DFT results

crystal & symmetry & system & functional & remark & result \\
\hline
a-InGaZnO (In:Ga:Zn = 5:1:6) & - & In atom (with a share of the trapped electrons; neighbours O at 2.08, 2.12 and 2.17 Å; nearest metal Zn at 2.58 Å; 1.5 Å from the defect) at an O vacancy (charge 0; the missing O was bonded to 1 In and 3 Zn; nearest metals In at 1.5 Å, Zn at 1.8 Å, Zn at 1.9 Å, Zn at 2.6 Å and Zn at 3.0 Å) & r2SCAN ΔSCF & not checked against measurements; a learned potential made the glass & In 3d binding energy relative to the average for indium in the defect-free film -0.26 eV \\
F + Zn system (two neutral atoms in free space) & - & ΔE = E$_{pair}$ − ΣE_atom, lowest electronic state identified & scalar-relativistic CCSD(T) & not checked against measurements & interaction energy at a separation of 0.15 Å 9160.2 eV; interaction energy at a separation of 0.2 Å 5203.2 eV; interaction energy at a separation of 0.25 Å 3277.1 eV; interaction energy at a separation of 0.3 Å 2213.9 eV; interaction energy at a separation of 0.35 Å 1492.9 eV; interaction energy at a separation of 0.4 Å 1023.2 eV \\
the intermediate in the aqueous oxidation of the Si-H bond of Si(OSiH3)2(SiH3)-H (a cluster model of silicon's native oxide) by peracetic acid & - & 3 further explicit waters, etchant at 1 mol/L, multistep oxidation; at this point: adduct & ωB97M-V/SMD//B3LYP-D4 & - & Wiberg bond order between the central Si and the leaving H 0.84; IAO partial charge of the central Si 1.21 e; charge of the departing H atom in the intrinsic atomic orbital basis -0.20 e \\
O vacancy with added 2 F near the interface of orthorhombic Hf0.5Zr0.5O2(100) on amorphous SiO2 & - & offset 0.3 Å from interface no. 1 toward the interior of the orthorhombic Hf$_{0.5}$Zr$_{0.5}$O$_2$ & r²SCAN & one site in one model; the defect moves or rebonds away from this site; the same calculation in HSE06 missed its lab check & thermodynamic transition level (+2/+1) with respect to the valence band maximum of orthorhombic Hf$_{0.5}$Zr$_{0.5}$O$_2$ 0.14 eV \\
Ru(CF$_3$C(O)CC(CF$_3$)O) adspecies on (0001)-oriented Ru & - & - & optB88-vdW//rev-vdW-DF2 & the same calculation in rev-vdW-DF2 missed its lab check & formation energy E$_f$ with respect to solid ruthenium and gaseous H$_2$O, CH$_4$, HF and H$_2$ 9.19 eV \\
Ba-doped m-ZrO$_2$ (P21/c), 3.12 cat% Ba, with 1.56% compensating O vacancies & - & ε$_{xx}$ = ε$_{yy}$ = +1% referred to the polar phase's (111) plane, this phase's own lowest-energy orientation, one SQS realization, Zr$_{31}$BaO$_{63}$ & r2SCAN+rVV10 & not checked against measurements & ⟨ε^S⟩, static relative permittivity 21.6; ε$_⊥$ at constant strain (long axis ≈55°, twofold axis ≈55° to the film normal, normal within the obtuse monoclinic angle) 23.3; mean electronic dielectric constant 5.03; minimum principal value of the static relative permittivity tensor at fixed strain 19.3; intermediate principal clamped static permittivity ε^S 21.9; highest principal component of the static clamped-strain permittivity 23.5 \\
As dangling bond with mixed Al/Ga/In back bonds (one of each) near the As-terminated In$_{0.5}$Ga$_{0.5}$As(001)/Al$_2$O$_3$ interface & - & 1.0 Å into the In0.5Ga0.5As from interface 2, the lower As-terminated (001) face of In0.5Ga0.5As against Al2O3, total charge +1, reaction: As-H → bare As + H in a nearby bond & r2SCAN + transition-state theory with a kT/h prefactor & one path at one site in one model; the bonds that change differ from those named; an end point may not be fully relaxed; more than one step, with one saddle converged; the products have a lower arrangement; not checked against measurements & log10(k$_{rev}$/s⁻¹) with zero-point energy correction at 125 °C 6.2; log10(k$_{rev}$/s⁻¹) with zero-point energy correction at 400 °C 9.2 \\
polar o-Hf$_{0.5}$Zr$_{0.5}$O$_2$ with 6.25% of the cations replaced by Be and 3.12% of the O sites left vacant as compensation & - & 0 GPa, Hf$_{15}$Zr$_{15}$Be$_2$O$_{62}$ quasirandom supercell, single configuration, single domain, 1-axis on the long axis, 3-axis on the polarization vector as defined from cubic fluorite & LDA & not checked against measurements & stiffness coefficient C11 348 GPa; stiffness coefficient C22 384 GPa; stiffness coefficient C33 401 GPa; stiffness coefficient C23 139 GPa; stiffness coefficient C13 123 GPa; stiffness coefficient C12 142 GPa \\
interstitial H in amorphous In-Ga-Zn-O with an In:Ga:Zn atomic ratio of 2:3:1 & - & site-averaged & HSE06 & a learned potential made the glass; not checked against measurements; in r2SCAN it would probably ionise first at some sites & lowest barrier for a single H hop between metal atoms, charge state -1 0.93 eV \\
clean (100) surface of TiN & - & inhibitor layer of acetic acid (bound by AcOH → C2H3O2* + ½ H2), supercell area 1.78 nm², surface density 0.6 molecules per nm² & r2SCAN+rVV10 & - & vacuum level relative to the Fermi level, E$_{vac}$ − E$_F$ 2.84 eV \\
clean (111) surface of copper & - & isopropoxodimethylaluminium adsorbed on a full inhibitor layer of acetic acid (bound by AcOH → C2H3O2* + ½ H2; 6.7 per nm²), less one molecule per cell,, 1.48 nm² supercell, gas pressure 10 Pa & transition-state theory on r2SCAN+rVV10 & not checked against measurements; with estimated vibrations & log10 of the equilibrium site occupancy (fraction of sites) by the intact molecule at 250 °C, neglecting reactions -1.4 \\
gaseous SiCl2I & - & name: dichloroiodosilyl radical & CCSD(T)//ωB97X-D3(BJ) & - & adiabatic ionization potential 7.57 eV \\
gaseous MoO(Me-amd)2 & - & name: bis(N,N'-dimethylacetamidinato)oxomolybdenum & ωB97M-V without VV10//ωB97X-D3(BJ) & - & dipole moment 6.85 D \\
a-Si$_3$N$_4$ surface bearing 4.3 NH$_2$ groups and 4.3 NH groups per nm² & - & MoCl5 adsorbed on a full inhibitor layer of benzoic acid (bound by PhCOOH + NH2* → C7H5O2* + NH3; 4.3 per nm²), less one molecule per cell,, simulation cell cross-section 1.16 nm² & HSE06-D3(BJ)//r2SCAN+rVV10 & not checked against measurements; its electronic state is in doubt; one patch of a glass that a learned potential made; the slab has a lower form & energy change on adsorption of the intact molecule (negative if bound) -0.66 eV \\
monoclinic hafnium(IV) oxide & P2$_1$/c, #14 & complex formed by the hydrogen interstitial and the hydrogen interstitial, charge 0, C1 symmetry, local vibrational mode: the highest of 4, mainly a stretch of H-H & r²SCAN & - & change in harmonic vibrational wavenumber upon substituting deuterium for both hydrogen atoms in the defect -1253.1 cm⁻¹; harmonic H/D frequency ratio with both H atoms of the defect replaced by D 1.414 \\
gaseous PtBr2 & - & name: platinum dibromide & CCSD(T)//ωB97X-D3(BJ) & not checked against measurements & ionization energy without geometry relaxation 10.13 eV; vertical electron affinity 3.50 eV; EA_adiab 3.62 eV; first VDE of the corresponding monoanion 3.75 eV \\